Simulation summary

[DLPNO-CCSD(T)/CBS//B3LYP-D4 plus ωB97M-V/SMD solvation with no outer waters] the aqueous equilibrium [Cu(H2O)4]⁺ + C6H12NO4⁻ ⇌ [Cu(C6H12NO4)(H2O)] + 3 H2O, ligand, in any protonation state: bicinate (remark: the same calculation in ωB97M-V/SMD missed its lab check; the method's mean absolute error on like measurements is 9.5 log units): binding constant expressed as log10 K at 25 °C = 13.0
[r2SCAN+rVV10] a rearranged form of amorphous SiO2 with OH, after adsorbing 2.8 HF per nm², 1.45 nm² cell (remark: a rebuilt layer, which a real surface needn't reach; from a provisional projection; one patch of a glass that a learned potential made): mean ICOHP per F–Si bond, added F with 1 Si neighbours = -9.05 eV, mean F-Si bond order (ICOBI) for added F bonded to 1 Si = 0.67
[RPBE//r2SCAN+rVV10] otherwise H-passivated 4H-SiC(0001) surface with bilayer-high steps, reaction Br* + H* → HBr(g) (recombinative desorption) at an atom of a step's edge and a top atom bonded to it (C-Br and Si-H), 2.62 nm² cell (remark: not checked against measurements): ΔE to the non-interacting products (reaction energy) = 1.22 eV
[ωB97X-D3(BJ)] gaseous NbCl3, name: niobium trichloride: q_Hirshfeld(Nb) = 0.60 e, least positive Hirshfeld charge at a single Cl center = -0.21 e, most positive chlorine Hirshfeld atomic charge = -0.17 e, Hirshfeld spin population on the Nb atom = 1.82, lowest integrated spin density on a single Cl atom (Hirshfeld partitioning) = 0.02, maximum Hirshfeld spin population on a single Cl atom = 0.08
[rev-vdW-DF2] the reaction Rh(cyclo[CCHCHCHCH])* → Rh* + cyclo[CCHCHCHCH]* on Rh(111) (remark: this method puts whole depositions too far uphill): reaction energy with each species adsorbed separately = 0.83 eV
[r2SCAN+rVV10] Mg-substituted polar orthorhombic Hf0.5Zr0.5O2 with Mg on 3.12% of cation sites and 1.56% of the O sites vacant to compensate it, (111) film at -2% biaxial strain, one quasi-random Zr16Hf15MgO63 cell, single domain, axis 1 the long one and 3 along the polarization as counted from fluorite (remark: not checked against measurements): d33,f along the film normal = -3.20 pm/V
[r²SCAN] amorphous In-Ga-Zn oxide (In:Ga:Zn = 1:1:2), O atom (neighbours Zn at 1.89 Å (which has 4 O), Zn at 1.98 Å (3 O), Zn at 2.05 Å (4 O), Zn at 2.27 Å (4 O); 2.54 Å from the defect) at an O vacancy holding two H (charge 0; as two H on metals; the missing O was bonded to 1 In and 3 Zn; nearest metals Zn at 1.8 Å, In at 2.1 Å, Zn at 2.1 Å, Zn at 2.6 Å and Zn at 3.5 Å) (remark: not checked against measurements; a learned potential made the glass; with the core hole its sign may differ): O 1s binding energy shift in the initial-state approximation, relative to the O mean in the pristine film = 0.30 eV, defect-induced initial-state shift in the O 1s binding energy of the same atom = 0.31 eV
[RPBE ΔSCF on r2SCAN+rVV10 geometries] adsorbate-free Ru(0001), N atom (in H3NSi3; bonded to 3 Si, and to Ru of the surface) of reacted trisilylamine (split into H6NSi3 (on Ru) and 3 × H (on Ru)), coverage 0.99 per nm² (remark: its lab check passed, but had no case like this; other products may be lower): N 1s XPS peak position on a Fermi-referenced binding-energy scale calibrated with one measured line = 397.28 eV
[r2SCAN on r2SCAN+rVV10 geometries] organosilicate glass (SiCOH) with CH2 as a quarter of its bridges (modelled as Si32C16O48H32), one N2 molecule, at one cell's bottleneck, in a ring of 12 Si, 3 C and 9 O atoms, centred 1.72 Å from the nearest atom of the undisturbed glass, closest contact N to H 2.23 Å (remark: not checked against measurements; the glass is a bond-switching model): percolation barrier for permeation through the glass, measured from the free gas = 0.44 eV, migration barrier from the lowest-energy site to the highest saddle point on the most favorable path through the glass = 0.52 eV
[transition-state theory on HSE06-D3(BJ)//r2SCAN+rVV10] amorphous WO3 with 4.1 OH/nm² (model of the native oxide on W), reaction RuCp2 → C10H9Ru* + H* (by C-H scission; RuCp2 = bis(cyclopentadienyl)ruthenium), 1.46 nm² cell, gas at 10 Pa (remark: r2SCAN+rVV10 missed its lab check on sticking probabilities; one patch of a glass that a learned potential made; with estimated vibrations): log10(k/s⁻¹) from the adsorbed state at 250 °C = -0.8
[ωB97M-V/SMD//B3LYP-D4 with no outer waters] aqueous [CeF3(OH)]⁻, tetrahedral, doublet: intrinsic atomic orbital partial charge on cerium = 1.51 e, average IAO charge per F ligand = -0.64 e, hydroxide ligand IAO charge = -0.59 e, partial charge on the most positive H atom from intrinsic atomic orbital analysis = 0.364 e, Ce atomic spin density = 1.01
[RPBE on rescaled r2SCAN geometries] AlRh [Pm-3m], isolated 0.74 nm thick (100) slab, 5 atomic layers, both faces Al-terminated (remark: this method missed its lab check on elements' work functions): workfunction ϕ = 3.82 eV
[DD-RSH-CAM] Al7BN8 [Cm], C on N's site, an ordered alloy, on the 2a site with 1 B + 3 Al neighbours at a mean 1.83 Å (remark: this method missed its lab check): ε(+3/+2) − Ev = 1.30 eV, Ec − ε(+3/+2) = 4.62 eV, ε(+2/+1) − Ev = 1.77 eV, Ec − ε(+2/+1) = 4.15 eV
[ωB97M-V//PBE0-D3(BJ)] gas-phase reaction V(O)Et3 → V(O)Et2 + Et: bond dissociation enthalpy at 298 K = 186.3 kJ mol⁻¹, G(products) − G(reactants) at 298 K and 1 bar = 137 kJ mol⁻¹, G(products) − G(reactants) at 500 K and 1 bar = 102 kJ mol⁻¹, G(products) − G(reactants) at 700 K and 1 bar = 67 kJ mol⁻¹
[rev-vdW-DF2] CHCHO adsorbate on Pt(111) (remark: this method missed its lab check): formation energy w.r.t. CH4(g) + H2O(g) + H2(g) = 2.48 eV
[RPBE//rev-vdW-DF2] CH2CC adsorbed on Al-terminated Al3Ti(110) (remark: the same calculation in rev-vdW-DF2 missed its lab check): formation energy relative to CH4(g) and H2(g) = 4.87 eV
[r2SCAN on r2SCAN+rVV10 geometries] clean Si-Co-Si trilayer-terminated CoSi2(111), C atom (bonded to O and W; one of 4 alike) of intact adsorbed W(CO)6, coverage 0.91 per nm² (remark: partly dissociated, with a bond stretched by over 18%; at best metastable, as a reacted form is lower): net Bader charge of the carbon atom in the ground state = 0.82 e, QTAIM charge of C in the presence of the core hole, including the hole's charge = 0.21 e, increase in the adsorbate's Bader electron population with the core hole (an overestimate of the charge transfer) = 0.89, range (max − min) of C 1s shifts over like atoms in the initial-state approximation = 0.29 eV
[HSE06 ΔSCF on r2SCAN geometries] amorphous In-Ga-Zn oxide (In:Ga:Zn = 5:1:6), O atom (neighbours Zn at 1.91 Å (which has 3 O), Ga at 2.00 Å (5 O), In at 2.20 Å (7 O), In at 2.55 Å (5 O); 2.71 Å from the defect) at an O vacancy holding one H (charge -1; as H on metal; the missing O was bonded to 3 In; nearest metals In at 1.9 Å, In at 2.2 Å, In at 2.4 Å, In at 2.5 Å and Ga at 3.6 Å) (remark: not checked against measurements; a learned potential made the glass; it may ionize in a larger cell; metals trap two of the electrons, and in HSE06 such forms are almost never as stable as charge +1; includes a lasting rearrangement of the glass; without the cell's charged background, about 0.2 eV higher per unit of positive charge): O 1s core-level shift (CLS) from the mean O binding energy in the pristine film = 0.09 eV
[r²SCAN] O vacancy with added 2 F near the interface of orthorhombic Hf0.5Zr0.5O2(100) on amorphous SiO2, 0.3 Å into the orthorhombic Hf0.5Zr0.5O2 from interface 1 (remark: one site in one model; not checked against measurements): Eb relative to 2 free F atoms (positive if bound), at fixed charge q = +1 = 9.14 eV, Eb relative to 2 free F atoms (positive if bound), at fixed charge q = 0 = 10.99 eV, binding energy (positive if bound) relative to 2 free F atoms (Fermi level at mid-gap of orthorhombic Hf0.5Zr0.5O2) = 9.37 eV, binding energy (positive if bound) relative to 2 free F atoms (Fermi level at the CBM of orthorhombic Hf0.5Zr0.5O2) = 10.54 eV
[ωB97M-V//ωB97X-D3(BJ)] gas-phase dissociation HfCp(NMe2)2⁺ → Hf(NMe2)2 + Cp⁺ (remark: not checked against measurements): fragmentation energy at 0 K = 7.27 eV
[rev-vdW-DF2] Br16Ti7 [Pnnm] (remark: not checked against measurements; has imaginary modes; open d shells are described poorly without a U): heat of formation (from solid Ti and Br₂ gas) = -1.42 eV per atom
[r2SCAN + Boltzmann transport with a constant mean free path] CoSiTa [Pnma], r2SCAN structure, axes b < a < c (remark: this method missed its lab check; the mean Hall coefficient's sign depends on the scattering that is assumed; the bands' parts of the mean Hall coefficient nearly cancel, so unequal scattering could change even its sign): ordinary low-field Hall coefficient RH for B ∥ a at 295 K (negative for electrons) = -13.0 ×10⁻¹⁰ m³/C, ordinary Hall effect (OHE) coefficient in a weak b-axis magnetic field at 295 K (negative for electrons) = 11.7 ×10⁻¹⁰ m³/C, ordinary Hall coefficient R0 in the low-field limit (T = 295 K, H ∥ c, negative for electrons) = 13.6 ×10⁻¹⁰ m³/C, 295 K ordinary Hall coeff. (low field, avg. over directions, − for electrons, + for holes) = 4.09 ×10⁻¹⁰ m³/C
[ωB97M-V//ωB97X-D3(BJ)] dissociative attachment process e + SbHCl → H⁻ + SbCl in the gas phase (remark: not checked against measurements): 0 K thermochemical threshold energy = 1.76 eV
[r2SCAN+rVV10//rev-vdW-DF2] AlHF2 on Al/Co-terminated CoAl(110) (remark: the same calculation in rev-vdW-DF2 missed its lab check on binding energies; the slab's lower magnetic state isn't used): harmonic Gibbs free energy of adsorption at 10 Pa and 200 °C = -1.78 eV, harmonic Gibbs free energy of adsorption at 10 Pa and 300 °C = -1.52 eV, harmonic Gibbs free energy of adsorption at 10 Pa and 400 °C = -1.27 eV
[HISS + one-dimensional multiphonon theory with HSE06 coupling] monoclinic HfO2 [P2_1/c], Ca replacing Hf, net spin 1 μB at charge -1 and 0 μB at charge -2 (remark: one charge is never the lowest (negative U); the host also self-traps holes; from an extrapolated curve; near or past the s-wave limit, so it only shows fast capture; such values missed their lab check badly, and real capture can be far faster): hole capture cross section by direct multiphonon emission at 300 K for the defect in charge state -2 = 3.5e-12 cm²
[transition-state theory on RPBE with r2SCAN+rVV10's prefactor] Mn adatom on Cu(111) (remark: the same calculation in r2SCAN+rVV10 missed its lab check on barriers; only a scale, as the barrier is under 3 kT): hop frequency per pathway in the easiest direction at 25 °C = 5.6e+11 s⁻¹, hop frequency per pathway in the easiest direction at 100 °C = 6.9e+11 s⁻¹, hop frequency per pathway in the easiest direction at 250 °C = 8.8e+11 s⁻¹, hop frequency per pathway in the easiest direction at 400 °C = 1e+12 s⁻¹
[GGA-PBEsol] perovskite PbTiO3, (001) film at +2% biaxial strain, space group Amm2, pseudocubic axes a ≤ b (remark: the same calculation in r2SCAN+rVV10 missed its lab check; the cell is polar, so this may be a frozen ferroelectric's response; r2SCAN+rVV10 missed a lab check of how strain shifts anatase's soft mode): a-axis soft-mode frequency = 45 cm-1, soft-mode frequency along the b axis = 45 cm-1, frequency of the c-polarised soft phonon = 70 cm-1, ratio of the soft-mode dielectric strength to the ionic permittivity along a = 0.89, soft-mode fraction of the ionic dielectric constant along b = 0.89, fractional soft-mode contribution to ε_ion along c = 0.72
[detailed balance with unit sticking on rev-vdW-DF2] CH3CN adsorbed on N/Ti-terminated TiN(100) (remark: this method missed its lab check on binding energies): log10(k_des/s⁻¹) at 200 °C = 8.6, log10(k_des/s⁻¹) at 300 °C = 9.7, log10(k_des/s⁻¹) at 400 °C = 10.4
[r2SCAN+rVV10] trimethylgallium molecule adsorbed on the bare (10-10) surface of AlN, coverage 1.08 per nm², intact (remark: partly dissociated, with a bond stretched by over 18%; at best metastable, as a reacted form is lower in r2SCAN+rVV10): slab deformation energy = 0.71 eV, adsorbate preparation energy = 2.36 eV, interaction energy between the deformed adsorbate and the deformed surface = -5.16 eV, adsorption energy contribution from nonlocal vdW correlation = -0.42 eV
[GGA-PBEsol] Y/Ta co-substituted Pca2₁ Hf0.5Zr0.5O2 (Y on 6.25% of cation sites, Ta on 6.25% of cation sites), (001) film at 0% biaxial strain, one quasi-random Hf14Zr14Y2Ta2O64 cell (remark: not checked against measurements): mean static dielectric constant at fixed strain = 24.8, film k value (static, out-of-plane, fixed strain) = 25.1, direction-averaged optical permittivity = 5.34, low-frequency dielectric constant along [100], the long axis, at constant strain = 21.8, ε22^S (static) = 27.6, κ along the polar axis c (static, fixed strain) = 25.1
[RPBE] ZrSi [Cmcm], jump of one host Si atom into a neighboring Si vacancy, 2.44 Å jump with fractional vector 0, -0.16, -0.5 (remark: not checked against measurements): saddle-point energy relative to the initial state = 0.69 eV
[harmonic transition-state theory on rev-vdW-DF2] *CH3N(CH2)CCH2 → *CH2CN(CH2)CH2 + *H on NiSi2(111) (Si-terminated) (remark: this method missed its lab check on barriers; the barrier may be too low, as DFT didn't follow the whole path): lg(k_fwd/s⁻¹) at 200 °C = 4.1, lg(k_fwd/s⁻¹) at 300 °C = 5.6, lg(k_fwd/s⁻¹) at 400 °C = 6.6, log10 of the reverse rate coefficient in s⁻¹ per surface site at 300 °C, for unit coverages of the reacting species = 6.1